Crystal & Space group & System & Functional & Remark & E$_{form}$ [eV atom⁻¹] \\
\hline
O$_{4}$PdSr$_{2}$ & Pbam, #55 & - & MACE-MPA-0+D3(BJ) (machine-learned potential) & - & -2.02 \\
SnP2 & Pa-3 & - & MACE-MPA-0 (machine-learned potential) & - & -0.01 \\
Nb$_{11}$W & Immm, #71 & - & HSE06 & doubtful: it includes the strain energy of another functional's geometry & 0.00 \\
GeRh$_{5}$Sc$_{6}$ & Immm, #71 & - & LDA & doubtful: it includes the strain energy of another functional's geometry & -0.97 \\
ScZrTaO6 & P42nm & - & TM & doubtful: it includes the strain energy of another functional's geometry & -3.31 \\
CoScSi$_{2}$Zr & C2/m, #12 & - & MACE-MPA-0 (machine-learned potential) & - & -0.89 \\
CSb$_{2}$Ta$_{2}$ & R$\bar{3}$m, #166 & - & rVV10 & - & -0.24 \\
Y2SnS & I41/amd & - & HSE06 & - & -1.50 \\
InLaSr & P6$_{3}$/mmc, #194 & - & PET-MAD-S 1.6 (machine-learned potential) & - & -0.48 \\
InAl2As2Sb & I-4m2 & - & PBEsol & - & -0.23 \\
S$_{4}$Sn$_{3}$Te$_{2}$ & - & atomically thin sheet & PBEsol+D3(BJ) & - & -0.28 \\
Ni5Pt3Pd6Al2 & C2 & - & HSE06 & doubtful: it includes the strain energy of another functional's geometry & -0.48 \\
YVO4 & I41/amd & - & HSE06 & - & -3.21 \\
TaW2S3Se3 & Cm & - & LDA & doubtful: it includes the strain energy of another functional's geometry & -0.87 \\
BaGe$_{3}$Sr & Cmcm, #63 & - & PET-OMAD-S (machine-learned potential) & - & -0.57 \\
CdHg2SeTe2 & Imm2 & - & r2SCAN+D3(BJ)+SOC & doubtful: it includes the strain energy of another functional's geometry & -0.34 \\
CoGaLiTa & F$\bar{4}$3m, #216 & - & PBEsol & - & -0.34 \\
F$_{5}$MnRb$_{2}$ & P4/mmm, #123 & - & r2SCAN & not the ground state & -3.03 \\
As$_{5}$Sb$_{3}$Se$_{12}$ & Pm, #6 & - & SOGGA & doubtful: it includes the strain energy of another functional's geometry & -0.13 \\
BiPd$_{7}$Te$_{2}$ & I4/mmm, #139 & - & MS-PBEl & doubtful: it includes the strain energy of another functional's geometry & -0.28 \\
MoNbSi & P$\bar{6}$2m, #189 & - & PET-OMat-S (machine-learned potential) & - & -0.53 \\
MnSn & P6/mmm & - & PET-OMat-S (machine-learned potential) & - & -0.03 \\
Ge$_{2}$Mn$_{2}$Pr & I4/mmm, #139 & - & MS-PBEl & doubtful: it includes the strain energy of another functional's geometry & -0.52 \\
GeSn$_{2}$Zr$_{6}$ & P$\bar{6}$2m, #189 & - & PBEsol & - & -0.66 \\